First-principles data

HSE06 predicts that a hydrogen–oxygen defect pair (H_i–O_i) in monoclinic HfO2 (space group P21/c) (spin state with total moment 1 μB for defect charge -2 and 0 μB for defect charge -3, metastable form of the defect at charge -2) (remark: one charge is never the lowest (negative U); the pair isn't bound at some charges) has a mass-weighted displacement ΔQ between the charge states (-2/-3) of 3.06 amu^½ Å and a largest displacement of an atom between the charge states (-2/-3) of 0.42 Å. HISS gives Na on Al's site in alpha-Al2O3 (space group R-3c) (net spin 2 μB at charge 0 and 1 μB at charge -1) a mass-weighted displacement ΔQ between the charge states (0/-1) of 1.54 amu^½ Å and a largest displacement of an atom between the charge states (0/-1) of 0.15 Å.